Compound; Space group; Method; Result
orthorhombic ScMgCo; Cmcm; DFT (r2SCAN); "EFG tensor eigenvalue V_zz for Sc 2.40 ×10²¹ V/m²; asymmetry parameter η of the Sc EFG tensor 0.46; abs(C_Q) for Sc 12.8 MHz; highest Sc NQR frequency 2.68 MHz; EFG tensor eigenvalue V_zz for Mg -1.32 ×10²¹ V/m²; asymmetry parameter η of the Mg EFG tensor 0.16"
Ti2Nb2C3; C2/m; DFT (r2SCAN); "EFG tensor eigenvalue V_zz for Ti 2.08 ×10²¹ V/m²; asymmetry parameter η of the Ti EFG tensor 0.23; abs(C_Q) for Ti 12.4 MHz; highest Ti NQR frequency 2.65 MHz; EFG tensor eigenvalue V_zz for Nb -8.83 ×10²¹ V/m²; asymmetry parameter η of the Nb EFG tensor 0.23"
orthorhombic SrIrIn6; Pmma; DFT (r2SCAN); "EFG tensor eigenvalue V_zz for Sr 2.57 ×10²¹ V/m²; asymmetry parameter η of the Sr EFG tensor 0.11; abs(C_Q) for Sr 19.0 MHz; highest Sr NQR frequency 3.16 MHz"
triclinic Ca4ZrN4; P-1; DFT (r2SCAN); "EFG tensor eigenvalue V_zz for Zr -8.43 ×10²¹ V/m²; asymmetry parameter η of the Zr EFG tensor 0.19; abs(C_Q) for Zr 35.9 MHz; highest Zr NQR frequency 10.7 MHz"
orthorhombic MgRhCuAu; Pmmm; DFT (r2SCAN); "EFG tensor eigenvalue V_zz for Cu 2.89 ×10²¹ V/m²; asymmetry parameter η of the Cu EFG tensor 0.13; abs(C_Q) for Cu 15.4 MHz; highest Cu NQR frequency 7.71 MHz"
monoclinic CsRe3S4Br2; P2_1/c; r²SCAN+rVV10; "EFG tensor eigenvalue V_zz for Cs -5.33 ×10²¹ V/m²; asymmetry parameter η of the Cs EFG tensor 0.76; abs(C_Q) for Cs 0.442 MHz; highest Cs NQR frequency 0.089 MHz"
C9H11ClFNPd; P-1; r²SCAN+rVV10; "EFG tensor eigenvalue V_zz for N -5.04 ×10²¹ V/m²; asymmetry parameter η of the N EFG tensor 0.09; abs(C_Q) for N 2.49 MHz; highest N NQR frequency 1.92 MHz; EFG tensor eigenvalue V_zz for Cl -10.2 ×10²¹ V/m²; asymmetry parameter η of the Cl EFG tensor 0.96"
trigonal LiGaThCl6; P-31c; r²SCAN+rVV10; "EFG tensor eigenvalue V_zz for Cl -3.31 ×10²¹ V/m²; asymmetry parameter η of the Cl EFG tensor 0.90; abs(C_Q) for Cl 6.53 MHz; highest Cl NQR frequency 3.68 MHz"